Computed values

Compound & Space group & Case & Theory & Remark & E$_{vac}$ − E$_{F}$ [eV] \\
\hline
Co$_{4}$InS$_{8}$ & F$\bar{4}$3m & (001)-oriented surface, 14.4 Å film & r2SCAN & - & 5.69 \\
Co3Ni & Pmmn & (100) surface, 4.0 Å film & LDA & - & 5.05 \\
Ag$_{3}$Sn & - & (100)-oriented slab, about 9 Å thick ({11-20} on the underlying hexagonal axes) & N12 & - & 3.93 \\
NbAuAl & P$\bar{6}$m2 & (11$\bar{2}$0)-oriented surface, 6.6 Å film & r2SCAN & doubtful: the smearing may have much effect on the result & 4.68 \\
Ta$_{8}$Nb$_{5}$ & P$\bar{1}$ & (100)-oriented surface, 15.7 Å film & HSE06 & - & 4.14 \\
NbCo$_{2}$Cu & Fm$\bar{3}$m & (110)-oriented surface, 10.2 Å film & r2SCAN & - & 4.64 \\
Pd$_{7}$Cu$_{4}$Ga & P$\bar{3}$m1 & (10$\bar{1}$0)-oriented surface, 3.7 Å film & r2SCAN+rVV10 & - & 4.77 \\
Li$_{2}$NbF$_{6}$ & P$\bar{3}$1m & (11$\bar{2}$0)-oriented surface, 9.9 Å film & PBEsol & - & 4.41 \\
Mg$_{4}$Au$_{3}$As & R$\bar{3}$m & (10$\bar{1}$0)-oriented surface, 4.0 Å film & PBEsol & - & 4.13 \\
K$_{2}$VBr$_{6}$ & - & (111)-oriented slab, about 12 Å thick (on the ordered crystal's own axes), with Rb for the outermost K & PBEsol & - & 5.30 \\
V$_{4}$N$_{2}$PAs & P$\bar{6}$m2 & (11$\bar{2}$0)-oriented surface, 7.5 Å film & r2SCAN & - & 4.67 \\
Pt2NiAg & - & (11-20) film, about 8 Å thick, with Cu for the outermost Ag & HSE06 & doubtful & 4.63 \\
Ag$_{3}$Cu$_{2}$Al$_{3}$ & R3m & (11$\bar{2}$0)-oriented surface, 5.7 Å film & r2SCAN & - & 4.16 \\
HfNb$_{2}$Se$_{6}$ & - & 2D sheet & r2SCAN+SOC & - & 5.31 \\
Sn$_{4}$Bi$_{2}$P & R$\bar{3}$m & (10$\bar{1}$1)-oriented surface, 7.4 Å film & PBEsol & - & 4.11 \\
BaMg & P4/mmm & (110)-oriented surface, 12.2 Å film & LDA & - & 1.70 \\
La5PtZn4 & P4/mmm & (110) surface, 10.4 Å film & HSE03 & - & 2.89 \\
V$_{3}$Mo$_{2}$Ru & P4/mmm & (101)-oriented surface, 11.4 Å film & PBEsol & - & 3.89 \\
TaNi3 & P63/mmc & (10-10) surface, 8.8 Å film & TASK & - & 4.29 \\
Sn$_{4}$SSe$_{7}$ & - & Sb dopant on a Se site (SbSe) (site 7 of 7) in a sheet, 1 in 21 & r2SCAN+rVV10 & - & 5.91 \\
BaSr$_{2}$Zn & P4/mmm & (110)-oriented surface, 5.6 Å film & r2SCAN+SOC & - & 2.46 \\
SrMgSn & Pnma & (100)-oriented surface, 4.0 Å film & SCAN+rVV10 & - & 3.22 \\
Fe$_{4}$Zn$_{3}$ & - & (001)-oriented slab, about 10 Å thick ({100} on the underlying cubic axes) & SCAN+rVV10 & doubtful & 4.30 \\
PtAg2 & P2/m & (100) surface, 6.9 Å film & r2SCAN+SOC & - & 4.76 \\
Hf2TiIrO8 & Cmm2 & (100) surface, 10.0 Å film & HSE06 & - & 6.54 \\
CuIn$_{6}$Sb$_{2}$ & P$\bar{6}$2m & (10$\bar{1}$0)-oriented surface, 13.6 Å film & BEEF-vdW & - & 4.21 \\
MgHfCuZn & F$\bar{4}$3m & (110)-oriented surface, 4.5 Å film & HSE06 & - & 3.87 \\
Zr$_{2}$RhAu$_{6}$ & C2/m & (100)-oriented surface, 12.0 Å film & r2SCAN+rVV10 & - & 4.52 \\
Ti5Ge & Cmmm & (010) surface, 19.1 Å film & r2SCAN & - & 4.59 \\
Ti$_{2}$Co$_{2}$NiSi$_{4}$ & P$\bar{3}$m1 & (11$\bar{2}$0)-oriented surface, 5.7 Å film & PBEsol & - & 4.37 \\
Co$_{5}$Pd & P$\bar{3}$m1 & (10$\bar{1}$0)-oriented surface, 4.4 Å film & HSE06 & doubtful: the cells may be in different spin or electronic states, so their differences needn't come from the stated change & 4.37 \\
TiNb$_{2}$Ga$_{4}$ & I4/mmm & (101)-oriented surface, 12.6 Å film & r2SCAN+SOC & - & 4.51 \\